Task: estimate the DFT-PBEsol result for Mo1 O8 V3 (#12).
Answer: magnetic moment 0.32 μ_B/atom

Task: estimate the DFT (LDA) result for B2 Si1 Ta3 (#164) (+1.6% [0001] uniaxial strain).
Answer: atomic volume 13.3 A^3/atom

Q: What does DFT-PBE give for ordered PbS0.5Se0.5 (#166) (-1.5% [1-100] uniaxial strain)?
A: The atomic volume is 28.4 A^3/atom.

Task: estimate the DFT-r2SCAN result for Hf2 N5 Ta3 (#38).
Answer: mass density 14.38 g/cm^3, mean distance to the closest neighbouring atom 2.231 angstrom, a-axis length 2.888 angstrom, lattice constant b 2.988 angstrom, cell length c 25.95 angstrom and average nearest-neighbor distance at the 6-coordinate Hf site 2.276 angstrom

Q: What does vdW-DF2 give for lanthanum oxide iodide (#129)?
A: The E_form is -3.18 eV per atom.

Task: estimate the DFT-PBEsol result for Sn4As3 (R-3m) (+3.6% uniaxial strain along [1-100], other dimensions held).
Answer: E_strained − E_unstrained 9.333 meV per atom and applied uniaxial stress (σ > 0 for tension) 3.185 GPa

Q: What does DFT-PBE give for CaF2-type nickel disilicide?
A: The stiffness matrix element C44 is 70.75 GPa, the ν (Hill average) is 0.347, the longitudinal wave speed c_L in a polycrystal is 6.634 km s⁻¹, the transverse wave speed c_T in a polycrystalline solid is 3.210 km s⁻¹ and the Θ_D (elastic) is 451.8 K.

Task: estimate the DFT-r2SCAN result for Sr2MnTi2O7 (P-421m).
Answer: maximum local spin moment 4.430 Bohr magnetons